Calculated properties

Task: estimate the DFT (r2SCAN) result for Sr2HfTiO6 [Pmm2] (+1.5% biaxial strain in the (001) plane).
Answer: energy relative to the unstrained cell 6.461 meV/atom and mean in-plane stress, positive in tension 5.426 GPa

Task: estimate the MACE-MPA-0 (machine-learned potential) result for AgNaSe [P4/nmm, No. 129] (biaxially strained by -0.75% in the (001) plane).
Answer: energy relative to the unstrained cell 0.419 meV/atom and mean in-plane stress, positive in tension -0.412 GPa

Task: estimate the DFT (PBEsol) result for BiLi₂NbO₆ [R3, No. 146] (ε_biax = +3.6% in the (0001) plane, all other strains zero).
Answer: energy relative to the unstrained cell 15.93 meV/atom and mean in-plane stress, positive in tension 6.043 GPa

Q: What does PET-OMat-S+D3(BJ) (machine-learned potential) give for InGaSeTe [P-6m2] (+1% biaxial strain in the (0001) plane, other dimensions held)?
A: The energy relative to the unstrained cell is 1.593 meV/atom and the mean in-plane stress, positive in tension is 0.828 GPa.

Q: What does DFT (PBEsol) give for HfO₆Pb₂Ti [Fm3̄m, No. 225] (uniaxially strained by +2.4% along [110])?
A: The energy relative to the unstrained cell is 2.924 meV/atom and the uniaxial stress, positive in tension is 3.713 GPa.

Task: estimate the SevenNet-l3i5+D3(BJ) (machine-learned potential) result for AlIn₃P₂Sb₂ [R3m, No. 160] (uniaxially strained by -1% along [112̄0]).
Answer: energy relative to the unstrained cell 0.496 meV/atom and uniaxial stress, positive in tension -0.560 GPa

Q: What does PET-OMat-S (machine-learned potential) give for monoclinic O₃W [P2₁/c, No. 14] (biaxially strained by +0.8% in the (001) plane) (remark: doubtful)?
A: The energy relative to the unstrained cell is 2.801 meV/atom and the mean in-plane stress, positive in tension is 3.450 GPa.

Task: estimate the PET-OMat-S (machine-learned potential) result for C₄MoTaZr₂ [C2/m, No. 12] (biaxially strained by -3% in the (100) plane).
Answer: energy relative to the unstrained cell 36.99 meV/atom and mean in-plane stress, positive in tension -17.42 GPa

Q: What does GFN1-xTB (tight binding) give for Si₅Sn₃ [P4̄3m, No. 215] (uniaxially strained by -1.2% along [111])?
A: The energy relative to the unstrained cell is 0.936 meV/atom and the uniaxial stress, positive in tension is -0.979 GPa.

Task: estimate the SevenNet-0 (machine-learned potential) result for MgLa2O4 [I4/mmm] (+0.8% uniaxial strain along [110]).
Answer: energy relative to the unstrained cell 0.403 meV/atom and uniaxial stress, positive in tension 1.161 GPa

Q: What does EAM (force field) give for AgAl₂Cu [P6̄m2, No. 187] (ε_biax = +3% in the (101̄0) plane, all other strains zero)?
A: The energy relative to the unstrained cell is 17.96 meV/atom and the mean in-plane stress, positive in tension is 5.691 GPa.

Task: estimate the EAM (force field) result for CoFeNiPt [Pmmm, No. 47] (ε_biax = +1.6% in the (010) plane, all other strains zero).
Answer: energy relative to the unstrained cell 6.948 meV/atom and mean in-plane stress, positive in tension 5.720 GPa

Q: What does RPBE give for ZnO [P42/mnm] (+2% uniaxial strain along [001])?
A: The energy relative to the unstrained cell is 1.642 meV/atom and the uniaxial stress, positive in tension is 2.223 GPa.

Q: What does DFT (PBEsol) give for Ge7Si [P3m1] (+3% biaxial strain in the (0001) plane)?
A: The energy relative to the unstrained cell is 19.67 meV/atom and the mean in-plane stress, positive in tension is 4.473 GPa.

Q: What does PET-OMat-S+D3(BJ) (machine-learned potential) give for Sb₈Se₉Te₃ [Pm, No. 6] (uniaxial [010] strain of +1%, laterally clamped)?
A: The energy relative to the unstrained cell is 0.564 meV/atom and the uniaxial stress, positive in tension is 0.622 GPa.

Q: What does PET-OMat-S (machine-learned potential) give for Ge₄SiSn₅ [Cm, No. 8] (uniaxially strained by +2% along [010])?
A: The energy relative to the unstrained cell is 2.485 meV/atom and the uniaxial stress, positive in tension is 1.363 GPa.

Q: What does PW91 give for CdZnSe2 [R3m] (+1.5% biaxial strain in the (0001) plane)?
A: The energy relative to the unstrained cell is 3.271 meV/atom and the mean in-plane stress, positive in tension is 1.289 GPa.

Task: estimate the MACE-MPA-0 (machine-learned potential) result for BaSi₂ [P6/mmm, No. 191] (uniaxially strained by +1% along [11̄00]).
Answer: energy relative to the unstrained cell 0.286 meV/atom and uniaxial stress, positive in tension 0.363 GPa

Task: estimate the PET-OMAD-S+D3(BJ) (machine-learned potential) result for C₅Si₄Sn [R3m, No. 160] (biaxially strained by +1.5% in the (0001) plane).
Answer: energy relative to the unstrained cell 7.603 meV/atom and mean in-plane stress, positive in tension 7.051 GPa

Task: estimate the PET-OMat-S (machine-learned potential) result for As₂GaIn₃Sb₂ [R3m, No. 160] (uniaxially strained by +0.5% along [112̄0]).
Answer: energy relative to the unstrained cell 0.116 meV/atom and uniaxial stress, positive in tension 0.260 GPa

Task: estimate the DFT (PBE) result for wurtzite InN [P6₃mc, No. 186] (biaxially strained by -1.5% in the (0001) plane).
Answer: energy relative to the unstrained cell 5.459 meV/atom and mean in-plane stress, positive in tension -3.667 GPa

Task: estimate the PET-MAD-S 1.6+D3(BJ) (machine-learned potential) result for ferroelectric orthorhombic HfO₂ (uniaxially strained by -1.6% along [010]).
Answer: energy relative to the unstrained cell 3.061 meV/atom and uniaxial stress, positive in tension -5.437 GPa

Q: What does DFT (PBEsol) give for AlGa₂InO₆ [P3̄m1, No. 164] (biaxially strained by +0.75% in the (101̄0) plane) (remark: doubtful: it includes the strain energy of another functional's geometry)?
A: The energy relative to the unstrained cell is 2.485 meV/atom.

Q: What does PET-MAD-S 1.6 (machine-learned potential) give for Bi₂CaMg₂ [P3̄m1, No. 164] (uniaxially strained by +1.5% along [0001])?
A: The energy relative to the unstrained cell is 1.202 meV/atom and the uniaxial stress, positive in tension is 0.833 GPa.

Q: What does PET-MAD-S 1.6 (machine-learned potential) give for 6H-SiC [P63mc] (+1% uniaxial strain along [11-20], other dimensions held)?
A: The energy relative to the unstrained cell is 1.457 meV/atom and the uniaxial stress, positive in tension is 4.458 GPa.

Q: What does PET-OMAD-S (machine-learned potential) give for GeSi [I4̄m2, No. 119] (biaxially strained by -2.4% in the (001) plane)?
A: The energy relative to the unstrained cell is 10.16 meV/atom and the mean in-plane stress, positive in tension is -3.307 GPa.

Task: estimate the PET-MAD-S 1.6 (machine-learned potential) result for WC-type NNb (biaxially strained by -1% in the (0001) plane).
Answer: energy relative to the unstrained cell 3.929 meV/atom and mean in-plane stress, positive in tension -5.809 GPa

Q: What does MACE-MPA-0 (machine-learned potential) give for O₆Sb₂W [Aea2, No. 41] (biaxially strained by +3% in the (010) plane) (remark: doubtful: it relaxed to a cell whose proportions differ from the given one's by over 8%)?
A: The energy relative to the unstrained cell is 8.404 meV/atom and the mean in-plane stress, positive in tension is 2.668 GPa.

Q: What does PET-MAD-S 1.6 (machine-learned potential) give for Li₂Pt₅Zn₅ [Cmm2, No. 35] (biaxially strained by -1.5% in the (001) plane)?
A: The energy relative to the unstrained cell is 4.766 meV/atom and the mean in-plane stress, positive in tension is -3.111 GPa.

Q: What does DFT (PBEsol) give for GeMgN₂ [R3m, No. 160] (ε_biax = +1.5% in the (0001) plane, all other strains zero)?
A: The energy relative to the unstrained cell is 5.508 meV/atom and the mean in-plane stress, positive in tension is 4.946 GPa.

Task: estimate the MACE-MPA-0 (machine-learned potential) result for CoF₄Li [P2₁/c, No. 14] (uniaxial [100] strain of +2%, laterally clamped) (remark: not the ground state).
Answer: energy relative to the unstrained cell 0.824 meV/atom and uniaxial stress, positive in tension 1.046 GPa

Task: estimate the DFT (PBEsol) result for AlO₆Pb₂Ta [P4/mmm, No. 123] (under +3% shear between [001] and [110]).
Answer: energy relative to the unstrained cell 3.717 meV/atom and shear stress 3.261 GPa